HSE06 run on Bi4Ti (space group C2/c), Sc dopant on a Ti site, site fraction 1/6 finished: substitutional energy = -0.04 eV